Computed values

| formula | space group | system | theory | remark | result |
|---|---|---|---|---|---|
| Ba2GaTaO6 | Fm-3m | - | SevenNet-l3i5 (machine-learned potential) | - | min. optical phonon freq. at Γ (imag. as negative) 121.8 cm-1 |
| C8H9NSe | P-1, triclinic | - | AK13 | - | calculated band gap Eg 2.45 eV |
| Gd3HfO | P-4m2 | - | DFT-r2SCAN | - | C33 111.8 GPa; C44 54.85 GPa; ω_max(Γ) of the simulation cell 366.4 cm-1; max. atomic spin moment ms 7.148 μB; Hill-averaged Poisson ratio 0.242; longitudinal sound velocity vl (polycrystalline) 3.625 km/s |
| La2Fe4AsPN2 | Amm2, orthorhombic | spin-paired calculation | optB88-vdW | doubtful: it includes the strain energy of another functional's geometry | total energy with respect to the ferromagnetically initialised solution 2.28 meV per Fe atom |